[r²SCAN] wurtzite beryllia [P63mc], interstitial sulfur (S_i) diffusion, path: the lowest for long-range travel, charge -2 (remark: a rival form or path lies close; it may have changed its form; not checked against measurements): migration barrier at +2% biaxial strain in the (001) plane = 3.197 eV
[r²SCAN] theta-aluminium oxide [C2/m], interstitial tin (Sn_i) diffusion, path: the lowest for long-range travel along one line, charge 0 (remark: a rival form or path lies close; it may have changed its form; not checked against measurements): migration barrier at +2% biaxial strain in the (001) plane = 0.449 eV